| crystal | space group | case | functional | remark | result | experiment |
|---|---|---|---|---|---|---|
| MnRh2Al4 | R-3m, #166 | on the lattice of MnCo2Al4 | DFT (LDA) | - | density of states within about 0.2 eV of the Fermi level 0.397 states/eV per atom; spin polarisation near the Fermi level -21.69 %; largest spin moment on one atom 2.494 μB | - |
| Nb2MoCrN4 | P-6m2, #187 | - | AM05 | - | density of states within about 0.2 eV of the Fermi level 0.453 states/eV per atom | - |
| FeAuSb4 | P2/m | +3% biaxial strain in the (001) plane, other dimensions held | DFT (r2SCAN) | - | density of states within about 0.2 eV of the Fermi level 0.569 states/eV per atom; energy relative to the unstrained cell 25.29 meV/atom; mean in-plane stress, positive in tension 5.425 GPa | - |
| Al2B2P3Sb | P3m1 | - | OFR2 | - | density of states within about 0.2 eV of the Fermi level 0.194 states/eV per atom | - |
| Co4Pd3 | I4/mmm, #139 | - | v2-sregTM | - | density of states within about 0.2 eV of the Fermi level 0.854 states/eV per atom; spin polarisation near the Fermi level -62.75 %; largest spin moment on one atom 1.878 μB | - |
| TaSnS3Se | Pm, #6 | - | hybrid DFT (HSE06) | - | density of states within about 0.2 eV of the Fermi level 0.289 states/eV per atom | - |
| V5Se4 | I4/m | at 12 GPa | DFT (r2SCAN) | - | density of states within about 0.2 eV of the Fermi level 0.603 states/eV per atom | - |
| TiCo | Pm-3m, #221 | -1.2% uniaxial strain along [111] | GW (G0W0@PBEsol) | - | density of states within about 0.2 eV of the Fermi level 0.673 states/eV per atom; spin polarisation near the Fermi level 64.91 % | - |
| Mn2Fe3Ga4 | P-3m1, #164 | at 12 GPa | hybrid DFT (HSE06) | - | density of states within about 0.2 eV of the Fermi level 0.236 states/eV per atom; spin polarisation near the Fermi level -21.70 %; largest spin moment on one atom 3.723 μB | - |
| Co3AgAl4 | P4/mmm, #123 | at 6 GPa | HSE12s | doubtful: the k-mesh, or the interpolation on it, may be too coarse | density of states within about 0.2 eV of the Fermi level 0.239 states/eV per atom | - |
| Pt2Si | I4/mmm | -1% uniaxial strain along [110] | hybrid DFT (HSE06) | - | density of states within about 0.2 eV of the Fermi level 0.200 states/eV per atom; mean Fermi velocity 12.91 10⁵ m/s; energy relative to the unstrained cell 2.323 meV/atom; uniaxial stress, positive in tension -4.648 GPa | - |
| zinc nitride | Fmmm, #69 | - | DFT-PBEsol | doubtful: it relaxed to a cell whose proportions differ from the given one's by over 8% | density of states within about 0.2 eV of the Fermi level 0.099 states/eV per atom; shear modulus (Hill average) 26.58 GPa; Young's modulus (Hill average) 74.84 GPa; elastic constant C11 231.8 GPa; elastic constant C12 56.97 GPa; elastic constant C13 85.25 GPa | - |
| Y2Pt2Co | Immm, #71 | at 15 GPa | MS1 | - | density of states within about 0.2 eV of the Fermi level 0.673 states/eV per atom | - |
| ZrNbO4 | R-3m, #166 | +1% uniaxial strain along [0001] | DFT-PBEsol | - | density of states within about 0.2 eV of the Fermi level 1.014 states/eV per atom; energy relative to the unstrained cell 0.438 meV/atom; uniaxial stress, positive in tension 1.048 GPa | - |
| La2Au6Al | P-3m1, #164 | - | DFT-PBEsol | - | density of states within about 0.2 eV of the Fermi level 0.445 states/eV per atom; shear modulus (Hill average) 24.70 GPa; Young's modulus (Hill average) 68.81 GPa; elastic constant C11 132.1 GPa; elastic constant C12 80.82 GPa; elastic constant C13 100.2 GPa | - |
| Ti2VW3 | P4/mmm, #123 | - | mBEEF | - | density of states within about 0.2 eV of the Fermi level 1.401 states/eV per atom | - |
| ordered Hf0.5Ti0.5MoSi2 | Pmm2, #25 | at 4.5 GPa | r²SCAN+rVV10 | - | density of states within about 0.2 eV of the Fermi level 0.405 states/eV per atom | - |
| LaNiO2 | R-3m, #166 | - | MGGAC | doubtful | density of states within about 0.2 eV of the Fermi level 1.198 states/eV per atom; spin polarisation near the Fermi level -100 % | - |
| 1T-titanium diselenide | P-3m1, #164 | -0.75% uniaxial strain along [1-100] | MS2 | - | density of states within about 0.2 eV of the Fermi level 0.222 states/eV per atom; mean Fermi velocity 3.396 10⁵ m/s | - |
| NbRu3 | P6_3/mmc, #194 | - | DFT (r2SCAN) | - | density of states within about 0.2 eV of the Fermi level 1.293 states/eV per atom | - |
| BaCu2Sb2 | P4/nmm, #129 | - | DFT-PBEsol | - | density of states within about 0.2 eV of the Fermi level 0.349 states/eV per atom | - |
| PtCuPTe2 | Cmc2_1, #36 | +2% biaxial strain in the (100) plane, other dimensions held | DFT-PBEsol | - | density of states within about 0.2 eV of the Fermi level 0.270 states/eV per atom; energy relative to the unstrained cell 11.44 meV/atom; mean in-plane stress, positive in tension 4.171 GPa | - |
| Y2IrCu3 | R-3m | - | DFT (LDA) | - | density of states within about 0.2 eV of the Fermi level 0.589 states/eV per atom | - |
| Ti2InGe | P4/mmm, #123 | - | HSE12s | - | density of states within about 0.2 eV of the Fermi level 0.325 states/eV per atom; mean Fermi velocity 5.962 10⁵ m/s | - |
| W3Co2Al3 | P-62m, #189 | -2.4% biaxial strain in the (11-20) plane | r²SCAN+SOC | - | density of states within about 0.2 eV of the Fermi level 0.586 states/eV per atom; energy relative to the unstrained cell 13.45 meV/atom; mean in-plane stress, positive in tension -5.968 GPa | - |
| Mn2CoGe | F-43m, #216 | at 16 GPa | mBEEF | doubtful | density of states within about 0.2 eV of the Fermi level 0.423 states/eV per atom; mean Fermi velocity 3.041 10⁵ m/s; spin polarisation near the Fermi level 99.96 %; largest spin moment on one atom 3.194 μB | - |
| Ti4W5 | I4/mmm, #139 | - | DFT (LDA) | - | density of states within about 0.2 eV of the Fermi level 1.266 states/eV per atom | - |
| Cu4Ga | I4/m, #87 | - | DFT-PBEsol | - | density of states within about 0.2 eV of the Fermi level 0.302 states/eV per atom | - |
| rock salt neptunium nitride | - | - | hybrid DFT (HSE06) | - | density of states within about 0.2 eV of the Fermi level 0.468 states/eV per atom; spin polarisation near the Fermi level 47.27 %; largest spin moment on one atom 2.999 μB | ordered moment = 1.4 μB (for Np) |
| Ba2TiSnS6 | P4mm, #99 | -2.4% biaxial strain in the (001) plane | DFT (LDA) | doubtful: it relaxed to a cell whose proportions differ from the given one's by over 8% | density of states within about 0.2 eV of the Fermi level 0.275 states/eV per atom; energy relative to the unstrained cell 5.118 meV/atom; mean in-plane stress, positive in tension -1.062 GPa | - |
| ZrMnZn3Hg | R3m, #160 | +2.4% uniaxial strain along [0001] | hybrid DFT (HSE06) | - | density of states within about 0.2 eV of the Fermi level 0.611 states/eV per atom; spin polarisation near the Fermi level -28.99 %; largest spin moment on one atom 4.150 μB | - |
| AgSn2Se3 | Immm, #71 | +2% biaxial strain in the (001) plane, other dimensions held | DFT (r2SCAN) | - | density of states within about 0.2 eV of the Fermi level 0.360 states/eV per atom; energy relative to the unstrained cell 8.147 meV/atom; mean in-plane stress, positive in tension 2.591 GPa | - |